First-principles data

Compound & Symmetry & Theory & Result \\
\hline
TbKS$_{2}$ & R$\bar{3}$m, #166 & r²SCAN+rVV10 & average K vibrational frequency ω$_{av}$ 131 cm^-1; average Tb vibrational frequency ω$_{av}$ 109 cm^-1; average S vibrational frequency ω$_{av}$ 224 cm^-1 \\
RhAsTe & P2$_{1}$3, #198 & r2SCAN & average Rh vibrational frequency ω$_{av}$ 186 cm^-1; average As vibrational frequency ω$_{av}$ 195 cm^-1; average Te vibrational frequency ω$_{av}$ 155 cm^-1 \\
Al$_{8}$Fe$_{5}$ & I$\bar{4}$3m, #217 & r2SCAN & average Fe vibrational frequency ω$_{av}$ 194 cm^-1; average Al vibrational frequency ω$_{av}$ 288 cm^-1 \\
VSrHO$_{2}$ & P4/mmm, #123 & r2SCAN & average Sr vibrational frequency ω$_{av}$ 135 cm^-1; average V vibrational frequency ω$_{av}$ 288 cm^-1; average O vibrational frequency ω$_{av}$ 397 cm^-1; average H vibrational frequency ω$_{av}$ 1058 cm^-1 \\
Mn4Al3 & C2/m & r2SCAN & average Mn vibrational frequency ω$_{av}$ 177 cm^-1; average Al vibrational frequency ω$_{av}$ 259 cm^-1 \\
VSc$_{2}$MnO$_{6}$ & P1, #1 & r²SCAN+U & average Mn vibrational frequency ω$_{av}$ 197 cm^-1; average Sc vibrational frequency ω$_{av}$ 276 cm^-1; average V vibrational frequency ω$_{av}$ 310 cm^-1; average O vibrational frequency ω$_{av}$ 424 cm^-1 \\
GdY7O12 & I212121 & r2SCAN & average Gd vibrational frequency ω$_{av}$ 147 cm^-1; average Y vibrational frequency ω$_{av}$ 198 cm^-1; average O vibrational frequency ω$_{av}$ 399 cm^-1 \\
BaSeO$_{4}$ & I4$_{1}$/a, #88 & r2SCAN & average Ba vibrational frequency ω$_{av}$ 94 cm^-1; average Se vibrational frequency ω$_{av}$ 336 cm^-1; average O vibrational frequency ω$_{av}$ 426 cm^-1 \\
PdNiF$_{6}$ & R$\bar{3}$, #148 & r²SCAN+U & average Ni vibrational frequency ω$_{av}$ 230 cm^-1; average Pd vibrational frequency ω$_{av}$ 279 cm^-1; average F vibrational frequency ω$_{av}$ 336 cm^-1 \\
rhombohedral Sb2Se3 & R-3m & r²SCAN+rVV10 & average Sb vibrational frequency ω$_{av}$ 92 cm^-1; average Se vibrational frequency ω$_{av}$ 114 cm^-1 \\
Bi$_{4}$Au$_{3}$La$_{3}$ & I$\bar{4}$3d, #220 & r²SCAN+rVV10 & average La vibrational frequency ω$_{av}$ 99 cm^-1; average Au vibrational frequency ω$_{av}$ 78 cm^-1; average Bi vibrational frequency ω$_{av}$ 85 cm^-1 \\
AlLiNa$_{2}$P$_{2}$ & Cmce, #64 & r2SCAN & average Na vibrational frequency ω$_{av}$ 148 cm^-1; average Li vibrational frequency ω$_{av}$ 373 cm^-1; average Al vibrational frequency ω$_{av}$ 299 cm^-1; average P vibrational frequency ω$_{av}$ 245 cm^-1 \\
elpasolite BiNaCs$_{2}$F$_{6}$ & Fm$\bar{3}$m, #225 & r2SCAN & average Cs vibrational frequency ω$_{av}$ 61 cm^-1; average Na vibrational frequency ω$_{av}$ 198 cm^-1; average Bi vibrational frequency ω$_{av}$ 108 cm^-1; average F vibrational frequency ω$_{av}$ 191 cm^-1 \\
Ni$_{2}$SrSi & Pmmn, #59 & r2SCAN & average Sr vibrational frequency ω$_{av}$ 103 cm^-1; average Ni vibrational frequency ω$_{av}$ 192 cm^-1; average Si vibrational frequency ω$_{av}$ 294 cm^-1 \\
VNbO$_{4}$ & C2/m, #12 & r²SCAN+U & average Nb vibrational frequency ω$_{av}$ 267 cm^-1; average V vibrational frequency ω$_{av}$ 294 cm^-1; average O vibrational frequency ω$_{av}$ 437 cm^-1 \\
orthorhombic perovskite CoTbO$_{3}$ & - & r²SCAN+U & average Tb vibrational frequency ω$_{av}$ 143 cm^-1; average Co vibrational frequency ω$_{av}$ 327 cm^-1; average O vibrational frequency ω$_{av}$ 469 cm^-1 \\
D8m W$_{5}$Si$_{3}$ & - & r2SCAN & average W vibrational frequency ω$_{av}$ 141 cm^-1; average Si vibrational frequency ω$_{av}$ 356 cm^-1 \\
MgAuGa & P-62m & r2SCAN & average Mg vibrational frequency ω$_{av}$ 204 cm^-1; average Au vibrational frequency ω$_{av}$ 77 cm^-1; average Ga vibrational frequency ω$_{av}$ 135 cm^-1 \\
ordered CdSn$_{0.5}$Ge$_{0.5}$As$_{2}$ & I$\bar{4}$, #82 & r²SCAN+rVV10 & average phonon frequency ⟨ω⟩ 151 cm^-1; Debye temperature Θ$_{D}$ based on the mean phonon frequency ⟨ω⟩ 289 K; largest phonon band gap 18 cm^-1; zero-point energy (ZPE) 28.0 meV/atom; specific heat at constant volume at 298 K 0.264 J g⁻¹ K⁻¹ \\
Ag2MnSiSe4 & Pmn21 & r²SCAN+rVV10 & average Ag vibrational frequency ω$_{av}$ 75 cm^-1; average Mn vibrational frequency ω$_{av}$ 153 cm^-1; average Si vibrational frequency ω$_{av}$ 355 cm^-1; average Se vibrational frequency ω$_{av}$ 150 cm^-1 \\
ZnLa$_{3}$O & Imma, #74 & r²SCAN+rVV10 & average La vibrational frequency ω$_{av}$ 93 cm^-1; average Zn vibrational frequency ω$_{av}$ 99 cm^-1; average O vibrational frequency ω$_{av}$ 319 cm^-1 \\
AuP & Imma & r2SCAN & average Au vibrational frequency ω$_{av}$ 77 cm^-1; average P vibrational frequency ω$_{av}$ 361 cm^-1 \\
Ba$_{7}$InB$_{6}$O$_{18}$ & R$\bar{3}$, #148 & r2SCAN & average Ba vibrational frequency ω$_{av}$ 91 cm^-1; average In vibrational frequency ω$_{av}$ 159 cm^-1; average B vibrational frequency ω$_{av}$ 854 cm^-1; average O vibrational frequency ω$_{av}$ 424 cm^-1 \\
Ba2YAlS5 & Cmc21 & r²SCAN+rVV10 & average Ba vibrational frequency ω$_{av}$ 91 cm^-1; average Y vibrational frequency ω$_{av}$ 152 cm^-1; average Al vibrational frequency ω$_{av}$ 311 cm^-1; average S vibrational frequency ω$_{av}$ 224 cm^-1 \\
Y2GeO5 & C2/c & r2SCAN & average Y vibrational frequency ω$_{av}$ 188 cm^-1; average Ge vibrational frequency ω$_{av}$ 307 cm^-1; average O vibrational frequency ω$_{av}$ 436 cm^-1 \\
ZrCu$_{2}$Na$_{2}$S$_{4}$ & C2/m, #12 & r2SCAN & average Na vibrational frequency ω$_{av}$ 134 cm^-1; average Cu vibrational frequency ω$_{av}$ 119 cm^-1; average Zr vibrational frequency ω$_{av}$ 145 cm^-1; average S vibrational frequency ω$_{av}$ 240 cm^-1 \\
Y$_{2}$Te$_{5}$O$_{13}$ & P$\bar{1}$, #2 & r²SCAN+rVV10 & average Y vibrational frequency ω$_{av}$ 186 cm^-1; average Te vibrational frequency ω$_{av}$ 185 cm^-1; average O vibrational frequency ω$_{av}$ 411 cm^-1 \\
GaAg$_{2}$BO$_{4}$ & I$\bar{4}$, #82 & r2SCAN & average Ag vibrational frequency ω$_{av}$ 85 cm^-1; average Ga vibrational frequency ω$_{av}$ 244 cm^-1; average B vibrational frequency ω$_{av}$ 762 cm^-1; average O vibrational frequency ω$_{av}$ 484 cm^-1 \\
TaBiO$_{4}$ & Pnna, #52 & r2SCAN & average Bi vibrational frequency ω$_{av}$ 109 cm^-1; average Ta vibrational frequency ω$_{av}$ 178 cm^-1; average O vibrational frequency ω$_{av}$ 423 cm^-1 \\
CH$_{6}$N$_{2}$ & P2$_{1}$/c, #14 & r²SCAN+rVV10 & average C vibrational frequency ω$_{av}$ 720 cm^-1; average H vibrational frequency ω$_{av}$ 1714 cm^-1; average N vibrational frequency ω$_{av}$ 616 cm^-1 \\
LiMnSb & P4/nmm & r2SCAN & average Li vibrational frequency ω$_{av}$ 275 cm^-1; average Mn vibrational frequency ω$_{av}$ 149 cm^-1; average Sb vibrational frequency ω$_{av}$ 110 cm^-1 \\
ZnGdAsO & P4/nmm, #129 & r2SCAN & average Gd vibrational frequency ω$_{av}$ 124 cm^-1; average Zn vibrational frequency ω$_{av}$ 135 cm^-1; average As vibrational frequency ω$_{av}$ 152 cm^-1; average O vibrational frequency ω$_{av}$ 407 cm^-1 \\